First-principles data

Task: estimate the r²SCAN result for cleavage through a sheet of Cr on Al sites in the (111) plane of Al (Fm-3m) (3.63 Cr per nm² or 1 per 4 primitive cells of the plane, neutral cell, cut between atomic planes 2.30 Å apart).
Answer: traction at a rigid opening displacement of 2.2 Å 2.50 GPa

Q: What does r²SCAN give for (111) cleavage with As replacing Cu atoms at the fracture plane in copper (Fm-3m) (4.52 As per nm² or 1 per 4 primitive cells of the plane, neutral cell, cut between atomic planes 2.06 Å apart)?
A: The traction at a rigid opening displacement of 0.25 Å is 14.0 GPa, the traction at a rigid opening displacement of 0.45 Å is 16.5 GPa, the traction at a rigid opening displacement of 0.65 Å is 15.6 GPa, the traction at a rigid opening displacement of 0.9 Å is 12.8 GPa, the traction at a rigid opening displacement of 1.4 Å is 7.35 GPa and the traction at a rigid opening displacement of 2.2 Å is 2.58 GPa.